compound  symmetry  case  functional  density of states within about 0.4 eV of the Fermi level [states/eV per atom]
Ti₆CO₂  P-31m, no. 162  -  r2SCAN+rVV10  0.747
MgYAu₂Zn₂  P-3m1, no. 164  Ga(Zn), 1 of 12 replaced  HISS  0.355
Hf5N4  R-3m  -  PBEsol  0.430
NbIr₃  Pm-3m, no. 221  Mg(Ir), doped with 8.33% magnesium  M11-L  0.371
Y₃Pd₁₂In  P4/mmm, no. 123  Ta(Y) (site 2 of 2), 1 of 6 replaced  r2SCAN+SOC  0.463
TaPd₂  Immm, no. 71  Cd(Ta), 1 of 9 replaced  r2SCAN+SOC  0.549
Ti₂TaW₂N₅  P3m1, no. 156  -  r2SCAN  0.415
Ba₂Cu₆P₃  P-62m, no. 189  La(Ba), 1 of 6 replaced  LDA  0.266